{"formula": "alpha-Al2O3", "sg": "R-3c, no. 167", "case": "H_i-Hf_Al, -1 charge state, C1 symmetry, close to C3", "xc": "r²SCAN", "bond length H-Al (at the defect) [Å]": 1.689, "net spin moment [μB]": 1}
{"formula": "ZnO", "case": "Mn_Zn, total magnetic moment 4 μB for q = +1 and 5 μB for q = 0", "xc": "HISS", "remark": "such values missed their lab check", "relaxation energy (charge +1, from the geometry of charge 0) [eV]": 1.25, "Huang Rhys factor (charge +1, from the geometry of charge 0)": 20, "effective phonon energy (charge +1, along the +1/0 configuration coordinate) [meV]": 63, "relaxation energy (charge 0, from the geometry of charge +1) [eV]": 1.39, "Huang Rhys factor (charge 0, from the geometry of charge +1)": 25, "effective phonon energy (charge 0, along the +1/0 configuration coordinate) [meV]": 54}
{"formula": "Mg/Ta co-substituted wurtzite AlN with cation-site fractions of 16.7% Mg and 8.33% Ta", "case": "(0001) monodomain film, in-plane biaxial strain +3%, a single quasi-random Al36Mg8Ta4N48 configuration", "xc": "LDA", "remark": "not checked against measurements", "piezoelectric constant e33 [C/m²]": 3.06, "piezoelectric constant e31 [C/m²]": -0.52, "piezoelectric constant e15 [C/m²]": -0.13, "piezoelectric constant e31,f of a clamped film [C/m²]": -2.62}
{"formula": "gas-phase dissociation RhMe(CO)2⁻ → Rh(CO)2⁻ + CH3", "xc": "ωB97M-V//ωB97X-D3(BJ)", "remark": "not checked against measurements", "dissociation energy at 0 K [eV]": 1.68}